We ran r²SCAN+U shifted to the HSE06 gap on CoTeO4 in P21/c and found that its theoretical absorption edge offset above E<sub>g</sub> is 0.74 eV, its direct-transition absorption onset at α = 10 × 10⁴ cm⁻¹ is 3.48 eV, its direct-transition absorption coefficient α(589 nm) is 0.018 per μm and its ideal solar conversion efficiency of a 0.5 micron thick PV cell without phonon-assisted absorption is 7.7 %.